DFT results

Compound, Symmetry, Case, Theory, Remark, Volume [Å³/atom]
ordered MoS1.25Se0.75, "P3m1, no. 156", under biaxial strain of -1% in the (0001) plane, GFN1-xTB (tight binding), doubtful: it relaxed to a cell whose proportions differ from the given one's by over 8%, 18.4